DFT results

We ran r2SCAN+rVV10 on orthorhombic Ba2ScAlSe5 (Cmc2_1, #36) and found that its E_form is -1.96 eV per atom.
We ran r2SCAN on monoclinic AgAu3ZnGa (P2_1/m, #11) and found that its average interband dielectric loss factor ε″ over the 800–2500 nm band is 56.
When orthorhombic Ba2ZnF6 (Cmce, #64) is calculated with r2SCAN, the energy above the convex hull is 0.0 meV atom⁻¹, the cohesive energy per atom is 4.87 eV per atom and the D_calc is 5.56 g/cc.
We ran r2SCAN on monoclinic Ba7AgAu4 (Cm, #8) and found that its ωp is 1.99 eV, its vF,rms is 3.07 ×10⁵ m/s, its figure of merit ρ0λ is 40.3 ×10⁻¹⁶ Ω m², its smallest intraband plasma frequency is 1.63 eV, its largest principal value of ωp is 2.25 eV and its electrical resistivity times electron mean free path (ρ·λ) for transport along the best axis is 31.7 ×10⁻¹⁶ Ω m².
We ran r2SCAN on orthorhombic La2Mg4NiPt (Amm2, #38) and found that its V/N is 22.9 Å³ per atom.
We ran r2SCAN on BaAgGaGe2 (I-4m2) and found that its unscreened free-electron (Drude) plasma energy is 3.14 eV, its lowest unscreened intraband plasma energy over electric-field directions is 3.01 eV, its position of the lowest plasmon resonance is 12.41 eV, its solar-weighted absorptance of an optically thick sample is 45 %, its fraction of daylight transmitted by a 10-nm-thick film is 21 % and its hyperbolic bandwidth is 0.00 eV.
When orthorhombic MoPt3Si4 (Pnma, #62) is calculated with r2SCAN, the Mo-4d N(EF) per eV per Mo atom is 0.45, the Pt-5d N(EF) per eV per Pt atom is 0.14 and the Si-3p N(EF) per eV per Si atom is 0.12.
When orthorhombic VMo2Al (Ama2, #40) is calculated with r2SCAN, the interband ε2 at 0.5 eV is 90, the interband ε2 at 0.75 eV is 72, the interband ε2 at 1 eV is 60, the interband ε2 at 1.25 eV is 47, the interband ε2 at 1.5 eV is 37 and the interband ε2 at 2 eV is 30.
When hexagonal K2ThSi3O9 (P6_3/m, #176) is calculated with r2SCAN, the average Bader volume of K is 21.5 Å³, the average Bader volume of Th is 18.4 Å³, the average Bader volume of Si is 2.8 Å³ and the average Bader volume of O is 18.3 Å³.
When tetragonal PtAlCrO6 (P4_2nm, #102) is calculated with r2SCAN, the DOS(EF) is 0.089 per eV per atom.
We ran r2SCAN on orthorhombic KAgF3 (Pnma, #62) and found that its stiffness coefficient c44 is 16.2 GPa, its stiffness coefficient c55 is 21.8 GPa and its stiffness coefficient c66 is 11.8 GPa.
When Sr2CaP2 (Cmc21) is calculated with r2SCAN+rVV10, the zz component of the Ca electric-field-gradient tensor in its principal axis system is 1.59 ×10²¹ V/m², the asymmetry parameter of the electric field gradient at Ca is 0.06, the magnitude of e²qQ/h at the Ca site is 1.57 MHz and the frequency of the uppermost Ca NQR line is 0.336 MHz.
When Na3Sr2YbSb2As (Amm2) is calculated with r2SCAN+rVV10 shifted to the HSE06 gap, the n (E ∥ a, λ = 589 nm) is 2.71, the nb(589 nm) is 3.08 and the c-axis refractive index at 589 nm is 2.96.
We ran r2SCAN+rVV10 shifted to the HSE06 gap on trigonal CsNaAsH (P3m1, #156) and found that its calculated absorption onset relative to the band gap is 0.19 eV, its photon energy hν at the 10 per micron onset of direct absorption is 2.82 eV, its linear absorption coefficient (direct transitions, 589 nm) is 3.7 per μm and its maximum theoretical PV efficiency for a 0.5-micrometer-thick absorber (direct absorption only) is 21.7 %.
We ran r2SCAN on FeAl4 (C2/c) and found that its E_form is -0.08 eV per atom.
We ran r2SCAN on monoclinic Sc6GeSi2S3 (C2/m, #12) and found that its average interband dielectric loss factor ε″ over the 800–2500 nm band is 17.